DFT results

r2SCAN gives rhombohedral HgAl4As4S [R3m, #160] a magnetization M of 0.00 Bohr magnetons per atom.